First-principles data

[HSE06 on r2SCAN geometries] InGaZnO4 quenched into the amorphous state at 3 K ps⁻¹, In atom (neighbours O at 2.12, 2.12, 2.16, 2.16, 2.18 and 2.57 Å; nearest metal Ga at 2.86 Å; 4.51 Å from the defect) at an O vacancy (charge +1; the missing O was bonded to 1 In, 1 Ga and 2 Zn; nearest metals Ga at 1.9 Å, Zn at 2.0 Å, Zn at 2.3 Å, In at 2.5 Å and Zn at 3.0 Å) (remark: a learned potential made the glass; this form is never the stable one in HSE06): net s spin on the atom (in its PAW sphere) = 0.003 electrons, net p spin on the atom (in its PAW sphere) = 0.001 electrons, net d spin on the atom (in its PAW sphere) = 0.000 electrons